Calculated properties

## AgY2Zr2 (I4/mmm)
HSE03 results
computed band gap: 0.0 eV

## Sc3Se2Te2 (C2/m)
HSE results
remark: without LO-TO splitting
top optical phonon: 265 cm⁻¹